Calculated properties

We ran PBEsol ΔSCF on r2SCAN+rVV10 geometries on a C atom (in C4H11NSi; bonded to 2 H and N) of the adsorbed product of the step O-SiMe2(NMe2)* + H → O-SiMe2(NMeCH2)* + H2 (earlier: SiMe2(NMe2)2 binds at O-H and loses NMe2 as HNMe2) on OH-terminated α-cristobalite SiO2(101) bearing 4.9 single Si–OH groups per square nanometer (at a coverage of 0.61/nm²) (remark: its lab check passed, but had no case like this; the product may have lower forms; about the mean of a spin-split line) and found that its core-level C 1s binding energy (from the vacuum level of the adsorbate-free surface, calibrated to one measured line) is 290.48 eV.